| formula | symmetry | system | theory | remark | result |
|---|---|---|---|---|---|
| Al8LuMn4 | No. 139 | - | DFT-PBEsol | - | lattice parameter a 8.681 Å; lattice constant c 4.884 Å; density 5.508 g/cm³; average nearest-neighbor distance ⟨dNN⟩ 2.553 Å; smallest first-neighbour distance of aluminum 2.507 Å; longest Al–X distance (X = first-shell neighbor) 3.134 Å |
| ordered MoS0.75Se1.25 | No. 6 | uniaxial strain ε = -0.5% along [100] | PET-OMAD-S+D3(BJ) (machine-learned potential) | - | E(ε) − E(0) 0.260 meV per atom; stress along the uniaxial loading direction (positive for tension) -0.939 GPa |
| BrC2Sc3 | No. 164 | constrained to the Sc3C2Cl lattice | DFT-PBEsol | without LO-TO splitting | highest phonon wavenumber at q = 0 (without LO–TO splitting) 624 cm^-1 |
| lithium orthotitanate (Li4TiO4) | No. 63 | shear strain of +4.5% between the [001] and [010] directions | DFT (LDA) | doubtful | harmonic mean of the directional hole effective masses 2.342 m0 |
| Se3SnTeZr | - | sheet, biaxial in-plane strain ε = -1.5% | DFT-PBEsol | doubtful | E_vac − EF 5.3 eV |
| MoNbW2 | No. 99 | - | DFT-PBEsol | without LO-TO splitting | highest phonon wavenumber at q = 0 (without LO–TO splitting) 262 cm^-1 |
| ordered MoS0.5SeTe0.5 | No. 156 | under biaxial strain of -1.6% in the (0001) plane | PBE+D3(BJ) | - | computed Eg (direct) 1.039 eV |
| ZrNb3C4 | R-3m | +1.5% biaxial strain in the (0001) plane | PET-OMAD-S (machine-learned potential) | - | atomic volume 12 A^3/atom |
| thortveitite-type cadmium pyroarsenate | - | - | DFT-PBE | doubtful: the differences between the cells may be largely numerical noise or rounding | harmonic mean of the directional hole effective masses 1.711 m0 |
| N4TiVZr2 | No. 99 | - | DFT (LDA) | doubtful: it includes the strain energy of another functional's geometry | formation energy -2.1 eV per atom |
| ordered Cd0.25Zn0.75O | No. 115 | - | PET-OMat-S (machine-learned potential) | without LO-TO splitting | highest phonon wavenumber at q = 0 (without LO–TO splitting) 501 cm^-1 |
| ordered Ti0.25Zr0.75O2 | No. 139 | - | DFT (r2SCAN) | - | atomic volume 11 A^3/atom |